Computed values

Cl<sub>6</sub>LiNa<sub>2</sub>Tl [#146], neutral sodium on the thallium site, 40-atom cell, μ<sub>i</sub> = μ<sub>i</sub>(pure element); HSE (remark: doubtful: it includes the strain energy of another functional's geometry); ΔE<sub>f</sub> 1.49 eV